First-principles data

Crystal	Symmetry	Case	Theory	Remark	Result
sinoite (Si<sub>2</sub>N<sub>2</sub>O)	-	B<sub>Si</sub>-N<sub>O</sub> associate, ground-state structure at each charge state q	HSE06	the supercell may bias an open shell's anisotropy; not checked against measurements	P<sub>min</sub> (q = +1, E<sub>F</sub> at VBM), lowest principal value of the elastic dipole tensor P<sub>ij</sub> (P > 0 for expansion) -5.6 eV; intermediate principal value of the elastic dipole tensor (positive = expansive) for charge state +1, Fermi level at the VBM -1.5 eV; largest principal elastic dipole component, q = +1, Fermi level referenced to and set at the VBM (positive sign for lattice dilation) 0.9 eV
Co substituting for Ti at the coincidence interface of C54 TiSi2(001) with Ta-terminated WC-type TaN(0001)	-	substituting on the most compressed Ti site, one solute atom per 1.38 nm², matched at 7:19 surface cells, rotated by 4.2°, TaN strained by -1.2% and -1.8%, with a the shortest axis and c the longest	r²SCAN	not checked against measurements; an idealized interface, with no sites tried inside the TaN; may depend strongly on the coverage; the host has moments that may be an artifact	E<sub>seg</sub> vs. substitutional solute in bulk TiSi<sub>2</sub> (E<sub>seg</sub> < 0: segregation favored) -0.35 eV
clean Si(001)-2×1, strained by +1.5% in its plane	-	neutral Pb atom on Si's site, 2.44 nm² cell	r2SCAN+rVV10	this method missed its lab check; includes a rearrangement of the surface	E<sub>seg</sub>, 9th → 3rd layer, under a dimer row (negative if favorable) -0.20 eV
ligand exchange between PtF<sub>6</sub> and SiH<sub>3</sub>N(CH<sub>3</sub>)<sub>2</sub> to give Pt(N(CH<sub>3</sub>)<sub>2</sub>)F<sub>5</sub> and SiH<sub>3</sub>F in the gas phase	-	-	PW6B95-D3(BJ)//ωB97X-D3(BJ)	not checked against measurements; spin-contaminated; a species has a lower, rearranged form; strong spin-orbit coupling is left out	H(products) − H(reactants) at 298 K -397.6 kJ mol⁻¹
monoclinic ZrO<sub>2</sub>	-	Cl<sub>O</sub>-La<sub>Zr</sub> associate, charge state -1, total spin 1/2, O site with CN = 3 (avg. O–Zr 2.09 Å), point group ≈ C1	PBEsol on HSE06 geometries	-	total chlorine spin population 0.01 electrons; total lanthanum spin population 0.00 electrons; total oxygen spin population 0.30 electrons; total zirconium spin population 0.68 electrons
bare (0001)-oriented Ru	-	band of the symmetric C-H stretch of CH3 bonded to three Ru (one mode per cell) at the reacting site before the step Me* → CH2* + H* (earlier: Me is adsorbed alone), computational cell 1.0 nm² in area	GGA-PBEsol	not checked against measurements	integrated IR absorption intensity per cell, polarised along the surface normal 0.2 km/mol
amorphous In-Ga-O with In:Ga = 1:2	-	In atom (with a share of the trapped electrons; neighbours O at 2.10, 2.10 and 2.17 Å; nearest metal Ga at 2.50 Å; 4.76 Å from the defect) at interstitial H (charge -1; as a hydroxyl; nearest metals Ga at 2.3 Å, Ga at 2.4 Å, Ga at 2.6 Å, Ga at 3.0 Å and In at 3.3 Å)	HSE06 ΔSCF on r2SCAN geometries	not checked against measurements; a learned potential made the glass; metals trap two of the electrons, and in HSE06 such forms are almost never as stable as charge +1; without the cell's charged background, about 0.2 eV higher per unit of positive charge	In 3d core-level binding energy shift relative to the In average in the defect-free film -0.14 eV
SiO<sub>2</sub> layer on the (110) surface of silicon	-	Si atom (bonded to 3 Si at 2.33 to 2.38 Å; 2.1 Å from the defect's centre; 3.0 Å into the Si from the interface) at a Si vacancy (charge -2; 2.9 Å into the Si from the interface) in a stack	PBEsol ΔSCF on HSE06 geometries	atoms' shifts narrowly missed their lab check; one small model of the interface; the frozen core made Si's shifts 12% too large in test molecules	Si 2p binding energy shift with respect to the same atom without the defect -1.11 eV; Si 2p ΔBE, initial-state part (with defect minus without, same atom) -0.92 eV; final-state (screening) contribution to the Si 2p binding energy shift relative to the same atom in the defect-free structure -0.19 eV
(101) surface of α-cristobalite SiO<sub>2</sub> with a single-silanol density of 4.9 nm⁻²	-	etch step (*O)SnF3 + H2O(g) → *OH + SnF3(OH)(g) (H2O breaking the last Sn-O back bond; once the site has reacted with 2 HF; Sn in place of the reacting Si atom; the site also has a dative bond to *OH), simulation box with 1.63 nm² in-plane area	HSE06-D3(BJ)//r2SCAN+rVV10	other bonds change too	calculated thin-slab band gap including surface states after the reaction step and removal of any gaseous product 7.25 eV; highest occupied energy level of the slab relative to vacuum after the reaction step and removal of any gaseous product -8.52 eV; vacuum-referenced energy of the slab's lowest unoccupied state after reaction and desorption of any volatile product -1.27 eV
WO<sub>3</sub> in the amorphous state	-	reaction W-O + H2 → W-H + H-O of one molecule with one W-O bond, at one 1.7 Å bond picked for a low product, with the attacked W bonded to 4 O, and the leaving O to 1 W	PBE0-D3(BJ) on r2SCAN+rVV10 geometries	a learned potential made the glass; its cells are open ones, with large voids	calculated band gap E<sub>g</sub> at Γ of the pristine host (no molecule present) 4.42 eV; calculated band gap E<sub>g</sub> of the simulation cell (Γ point, pre-reactive complex) 4.42 eV
amorphous In-Zn-O with In:Zn = 1:1	-	O atom (bonded to 2 In and 2 Zn; 2.91 Å from the defect) at an O vacancy (charge +2; the missing O was bonded to 1 In and 2 Zn; nearest metals Zn at 2.1 Å, Zn at 2.1 Å, In at 2.5 Å, In at 3.4 Å and Zn at 3.5 Å)	HSE06 on r2SCAN geometries	such values missed their lab check; a learned potential made the glass	C_Q(¹⁷O) 2.11 MHz
Ni(111) (clean surface)	-	ordered monolayer of the alkyne C12H5F17 (R-C≡CH → RCC* + ½ H2, R = 1H,1H,2H,2H-perfluorodecyl), molecules packed at 3.21 per nm², 1 to a cell	rev-vdW-DF2	not checked against measurements; uncertain by about 0.2 μB	adsorption-induced change in the spin magnetic moment of the ferromagnetic slab -1.3 μB per molecule
HfN(100) slab, initially bare, with F surface coverage of 7.4 atoms per square nanometre	-	removal of one surface atom as HfF4(g), periodic surface cell, 0.81 nm² in area	rev-vdW-DF2//r2SCAN+rVV10	not checked against measurements; an upper bound; r2SCAN+rVV10's magnetism here may be an artefact	minimum removal energy over the sites sampled, any ligands coming from the surface 4.27 eV
ordered Hf<sub>0.5</sub>Zr<sub>0.5</sub>O<sub>2</sub>	Pc	La<sub>Hf</sub>-Vac<sub>O</sub> associate, polar orthorhombic phase, Hf and Zr in alternate (001) planes, charge 0, spin 1/2, on the O site with 2 Hf and 1 Zr at a mean 2.11 Å, about C1 symmetry, nucleus: Zr with 6 O at 2.04 to 2.23 Å, with the most spin	HSE06	-	N<sub>f</sub>↑ − N<sub>f</sub>↓ in the atom's PAW sphere 0.001 electrons
RhCl(PF3)2 on O/Rh(211) at an O precoverage of 7.9 atoms/nm²	-	in-plane cell area 1.78 nm²	RPBE//rev-vdW-DF2	the same calculation in rev-vdW-DF2 missed its lab check on clean surfaces; the surface itself rearranges; the layer rearranges into a higher form than its reference, and a lower one may exist; it may split as it lands	E<sub>ad</sub> (negative = bound) -0.59 eV
orthorhombic NiSi	Pnma	As_Si–F_Si pair (with F off-center), MnP-type, supercell with 96 lattice sites	r²SCAN	not checked against measurements; may include binding to the vacancy beside F; the interaction reaches far, so further shells and periodic images may matter	E<sub>b</sub> of the most stable configuration found (E<sub>b</sub> > 0 for attraction) 0.336 eV
a regular Ge-Ge bond with added NH near the interface of nitrided GeO2 on Ge(001)	-	1.1 Å into the Ge from interface 2	r²SCAN	one site in one model; shallow levels aren't counted; a lower structure may be missing; the defect moves or rebonds away from this site	equilibrium charge state for any Fermi level position in the Ge gap 0.00 e
SiF<sub>3</sub>-N(SiH<sub>3</sub>)<sub>2</sub> + H<sub>3</sub>PO<sub>4</sub> reaction in water (Si–N bond breaking, silicon nitride cluster model)	-	explicit solvation by 2 further H2O, 1 mol dm⁻³ etchant, by an associative mechanism	r2SCAN-D4/SMD//B3LYP-D4	this method missed its lab check	Gibbs energy change ΔG for forming the prereaction complex from the separated reactants at 25 °C 23.7 kJ mol⁻¹; first transition-state free energy referenced to the reactants at infinite separation (silicon–oxygen bond formation, 25 °C) 40.3 kJ mol⁻¹; free energy of intermediate 1 (adduct) at 25 °C with respect to the separated reactants 20.8 kJ mol⁻¹; relative free energy at 25 °C of the adduct formed as the second intermediate, with the sum of the isolated reactants set to zero 17.8 kJ mol⁻¹; G<sub>rel</sub> of the 3rd TS (2 H transfers, T = 25 °C, separated reactants as reference) 20.6 kJ mol⁻¹; ΔG(INT3, adduct) vs. separated reactants at 25 °C 11.0 kJ mol⁻¹
RhCl<sub>2</sub>* → RhCl* + Cl* on Al/Rh-terminated RhAl(110) with 7.9 preadsorbed CH per nm²	-	slab area 1.01 × 10⁻¹⁴ cm² per cell	r2SCAN+rVV10//rev-vdW-DF2	the same calculation in rev-vdW-DF2 missed its lab check on clean surfaces' barriers; the surface itself rearranges; the barrier may be too high, as the path starts above the reactants' lowest state; the saddle has no imaginary mode on a rigid slab; the layer rearranges into a higher form than its reference, and a lower one may exist; the search may have missed a lower arrangement of the layer; the barrier may be too low, as DFT didn't follow the whole path	forward barrier E<sub>a</sub>,fwd, referenced to the adsorbed reactant 1.72 eV; reverse activation energy relative to the separately adsorbed products 1.26 eV
a-InGaZnO<sub>4</sub> terminated by OH at an areal density of 6.9 nm⁻²	-	band of the skeletal bend at N bonded to two C and Si (mixed with the skeletal bend at SiH2 bonded to N and O; N-Si stretch of SiH2 bonded to N and O; the 2nd highest in wavenumber of 3 such; one mode per cell) at the reacting site before the step O-SiH2(NEt2)* + H2O → O-SiH2(OH)* + HNEt2 (earlier: SiH2(NEt2)2 binds at O-H and loses NEt2 as HNEt2), computational cell 1.2 nm² in area	rev-vdW-DF2	such values missed their lab check in r2SCAN+rVV10; one small patch, and a learned potential made the glass	harmonic wavenumber 401 cm-1
CuAu-I ordered In<sub>0.5</sub>Ga<sub>0.5</sub>As	-	Si<sub>In</sub>-Vac<sub>In</sub> associate, In and Ga in alternate (001) planes (the real alloy is mostly random), charge -2, Cs symmetry, local vibrational mode: the 2nd highest of 3	r²SCAN	-	fractional contribution of the defect's silicon atom to the kinetic energy of the mode 0.83; modal KE fraction (As neighbour, 2.43 Å from defect Si) 0.06; fraction of the mode's kinetic energy on an As atom 2.44 Å from the defect's Si (larger fraction of 2 such atoms) 0.05; fraction of the mode's kinetic energy on an As atom 2.44 Å from the defect's Si (smaller fraction of 2 such atoms) 0.04; angle between the c axis and the displacement of the defect Si atom 9 deg
hydroxylated m-HfO<sub>2</sub>(-111) slab with 2.3 singly coordinated and 2.3 bridge-bonded OH groups per nm² of surface	-	Ga atom (in C2H6GaO; bonded to O and C, and to 2 O of the surface) of the adsorbed product of the step O-GaEt2* + H2O → O-GaEt(OH)* + C2H6 (earlier: GaEt3 binds at O-H and loses Et as C2H6), coverage = 0.76/nm2	HSE06 ΔSCF on r2SCAN+rVV10 geometries	not checked against measurements; the product may have lower forms	ΔE<sub>B</sub> Ga 2p3/2 relative to GaEt3 in the gas phase, Ga with 3 C neighbours 0.02 eV
AlN	-	B<sub>Al</sub>-Si<sub>Al</sub> associate, charge 0, spin 1/2, about C1 symmetry, nucleus: Al with 4 N at 1.89 to 1.92 Å, 3.11 Å from the atom with the most spin	HSE06	the isotropic part lacks core polarization	²⁷Al isotropic hyperfine coupling constant 22.8 MHz; ²⁷Al dipolar hyperfine coupling b (A<sub>∥</sub> = a<sub>iso</sub> + 2b) 1.53 MHz
H<sub>2</sub>O<sub>2</sub>-mediated cleavage of the Hf–N bond in aqueous solution (O–O bond preserved, oxidised hafnium nitride surface modelled as a HfF<sub>3</sub>-NH<sub>2</sub> cluster)	-	microsolvated by 3 extra waters, 1 mol/L etchant, metal binds the entering ligand first	PBE0-D3(BJ)/SMD//B3LYP-D4	this method missed its lab check; the metal has fewer neighbors than in many solids, so may react far more easily than its film; the metal may hold too few waters; ωB97M-V's barriers on metals are below measured ones	free energy of activation ΔG<sub>act</sub> (25 °C, max. rise from reactants or any prior minimum) 51.6 kJ mol⁻¹; base-10 logarithm of the per-bond Eyring rate in s⁻¹ at 25 °C and an etchant concentration of 1 mol L⁻¹ 3.8
amorphous Ga-Zn-O with Ga:Zn = 1:1	-	Zn atom (with a share of the trapped electrons; neighbours O at 1.92, 1.96 and 2.11 Å; nearest metal Ga at 2.42 Å; 2.41 Å from the defect) at interstitial H (charge -1; as a hydroxyl; nearest metals Zn at 2.4 Å, Zn at 2.5 Å, Ga at 2.6 Å, Ga at 2.7 Å and Zn at 2.7 Å)	LAK on r2SCAN geometries	such values missed their lab check; a learned potential made the glass; metals trap two of the electrons; includes a lasting rearrangement of the glass	⁶⁷Zn NQCC (C_Q) -22.8 MHz; electric field gradient asymmetry parameter 0.57
Y<sub>2</sub>Si<sub>2</sub>O<sub>7</sub> in the amorphous state	-	reaction Y-O + NH3 → Y-NH2 + H-O of one molecule with one Y-O bond, at one 2.39 Å bond picked for a low transition state, with the attacked Y bonded to 8 O, and the leaving O to 1 Si and 2 Y at angles of 92° and 112° to the bond, with the molecule beside it, before it reacts	r2SCAN+rVV10	a learned potential made the glass; other bonds change too	partial charge of the attacked yttrium from Bader analysis 2.28 e; net Bader charge on the departing O -1.56 e; Bader charge on the N atom of the molecule -1.37 e; net Bader charge on the transferring H 0.48 e
4H-SiC(0001) with a monolayer of H (one on each outermost Si atom)	-	etch step (*C)3Si• + ClF3(g) → (*C)3SiF + ClF2(g) (the dangling bond taking F from ClF3), simulation box with 0.98 nm² in-plane area	rev-vdW-DF2//r2SCAN+rVV10	not checked against measurements; a state is metallic, and so sensitive to the k-mesh; a structure isn't fully relaxed; on the hexagonally stacked one of this polytype's two terraces	E<sub>des</sub> of the gaseous product 0.41 eV
w-Al<sub>0.67</sub>Sc<sub>0.33</sub>N(0001) capacitor (Pt(111) electrodes, shorted, V = 0)	-	8 cation planes thick, ordered alloy with zigzag chains of the rarer cation, fcc Pt strained to fit the film, abrupt single-domain model, with Ti in place of the metal of the electrode's first plane at its top interface, at the top electrode	PBEsol with a finer k-mesh on r2SCAN+rVV10 geometries	the same calculation in r2SCAN+rVV10 missed its lab check; an electrode reconstructed; includes any change in the interface's bonding	switching-induced shift of the electron injection barrier (P away from minus toward the electrode) -0.19 eV
bare (0001)-oriented β-Si<sub>3</sub>N<sub>4</sub> surface	-	C atom (bonded to 2 H, N and C; C-N 1.46 Å, C-C 1.53 Å; one of 3 alike) of intact adsorbed Hf(NEtMe)4, coverage = 0.67/nm2	PBEsol ΔSCF on r2SCAN+rVV10 geometries	not checked against measurements; the surface is metastable, as it has a lower form; partly dissociated, with a bond stretched by over 18%	shift in C 1s core binding energy relative to carbon attached to 2 H, N and another C in Hf(NMeEt)4 gas 0.45 eV
amorphous In-Zn-O with In:Zn = 1:5	-	O atom (bonded to 2 In and 2 Zn; 2.92 Å from the defect) at an O vacancy holding two H (charge +2; as one H on metal and a hydroxyl; the missing O was bonded to 4 Zn; nearest metals Zn at 1.7 Å, Zn at 2.0 Å, Zn at 2.2 Å, Zn at 2.6 Å and In at 3.1 Å)	r²SCAN	such values missed their lab check; a learned potential made the glass; includes a lasting rearrangement of the glass	C_Q(¹⁷O) 2.23 MHz; electric field gradient asymmetry parameter 0.74
Ta(110) (clean surface)	-	ordered monolayer of the phosphonic acid C6H7O3P (R-PO(OH)2 → RPO3* + H2, R = phenyl)	BEEF-vdW on rev-vdW-DF2 geometries	this kind of calculation missed its lab check	most favourable monolayer density in terms of energy per molecule (of 3.72, 4.35 and 5.21) 3.72 molecules/nm²
the reaction N2H4* → 2 NH2* on Ir(211) precovered with 1.8 CH2CHCH2 per nm²	-	1.09 nm² cell	RPBE//rev-vdW-DF2	any barrier to entering the layer is left out	E<sub>TS</sub> relative to the gas-phase reactant -0.41 eV